DFT results

We ran GGA-PBE on Ti3Ru2Al3 in Pmm2 (-0.8% uniaxial strain along [100]) and found that its average DOS within approximately ±0.2 eV of the Fermi level is 0.802 states/eV per atom, its spin polarization P close to the Fermi level is -1.75 %, its largest local magnetic moment (spin contribution) is 0.200 μ_B, its elastic strain energy is 0.381 meV/atom and its uniaxial normal stress (compression negative) is -0.888 GPa.
When rhombohedral TaNb2VN4 in R3m is calculated with GGA-PBEsol, the average DOS within approximately ±0.2 eV of the Fermi level is 0.603 states/eV per atom.
When Ge2ZrNbO6 in Amm2 is calculated with GGA-PBE, the average DOS within approximately ±0.2 eV of the Fermi level is 0.340 states/eV per atom.
When orthorhombic Ti2NbAl5 in Pmm2 (-3% equibiaxial strain in (100)) is calculated with DFT-LDA, the average DOS within approximately ±0.2 eV of the Fermi level is 0.477 states/eV per atom.
When a 2D slab of ReSSe is calculated with DFT-LDA, the average DOS within approximately ±0.2 eV of the Fermi level is 0.489 states/eV per atom and the average in-plane Young's modulus of the sheet is 135.4 N/m.
We ran DFT-LDA on PtPd3Ge2Si2 in Pm (+6.75% shear strain between [010] and [001]) and found that its average DOS within approximately ±0.2 eV of the Fermi level is 0.277 states/eV per atom.
When tetragonal Nb2Cr2CN in P4mm (+1.5% axial strain in the [100] direction) is calculated with GGA-PBE, the average DOS within approximately ±0.2 eV of the Fermi level is 0.428 states/eV per atom, the elastic strain energy is 3.346 meV/atom and the uniaxial normal stress (compression negative) is 5.992 GPa.
When L12 MgAg3 (+1.5% equibiaxial strain in (001)) is calculated with DFT-LDA, the average DOS within approximately ±0.2 eV of the Fermi level is 0.290 states/eV per atom and the mean carrier speed at the Fermi energy is 12.10 10⁵ m/s.
We ran GGA-PBEsol on FeB-type TiSi in Pnma and found that its average DOS within approximately ±0.2 eV of the Fermi level is 0.297 states/eV per atom.
We ran vdW-DF-C09 on orthorhombic Cd5Ga3 in Pmmm (+2% equibiaxial strain in (010)) (remark: doubtful) and found that its average DOS within approximately ±0.2 eV of the Fermi level is 0.335 states/eV per atom.
We ran r²SCAN+rVV10 on trigonal TiMoS2Se2 in P3m1 (remark: doubtful) and found that its average DOS within approximately ±0.2 eV of the Fermi level is 0.156 states/eV per atom.
When monoclinic Mo2NbCN2 in Pm (-2.4% equibiaxial strain in (001)) is calculated with GGA-PBEsol, the average DOS within approximately ±0.2 eV of the Fermi level is 0.387 states/eV per atom, the elastic strain energy is 17.44 meV/atom and the average in-plane stress (tensile positive) is -10.41 GPa.